First-principles data

- Al/Ni-terminated (110) face of NiAl with one carbon atom substituted at a top-layer aluminum site, C moves off-site on relaxation: rev-vdW-DF2 height of C above the clean surface's top atoms -0.72 Å, displacement of C from the lattice site 1.02 Å, distance from C to the nearest Ni 1.88 Å, distance from C to the nearest Al 2.11 Å, Bader charge of C -1.00 e, largest displacement of a host atom 0.27 Å
- C in place of one Ni atom in the top plane of the ferromagnetic Ni(100) surface, C moves off-site on relaxation: rev-vdW-DF2 height of C above the clean surface's top atoms 0.21 Å, displacement of C from the lattice site 1.82 Å, distance from C to the nearest Ni 1.79 Å, Bader charge of C -0.57 e, change in the slab's magnetic moment -2.8 μB, largest displacement of a host atom 0.16 Å
- Al-terminated γ-TiAl(110) with one Ti atom replaced by C at a depth of 1.3 Å, 4-atom cell indexing, off-site relaxation of C: rev-vdW-DF2 (remark: metastable, as a structure with a displaced host atom lies lower) height of C above the clean surface's top atoms -2.57 Å, displacement of C from the lattice site 1.86 Å, distance from C to the nearest Ti 2.00 Å, distance from C to the nearest Al 2.03 Å, Bader charge of C -2.28 e, largest displacement of a host atom 0.65 Å
- C in place of one Si atom 0.4 Å below the Si-terminated ZrSi2(021) surface, axes c < a < b, C relaxes off the site: rev-vdW-DF2 (remark: metastable, as the impurity lies lower away from the site) height of C above the clean surface's top atoms 0.07 Å, displacement of C from the lattice site 2.14 Å, distance from C to the nearest Si 1.82 Å, distance from C to the nearest Zr 2.16 Å, Bader charge of C -1.72 e, largest displacement of a host atom 0.18 Å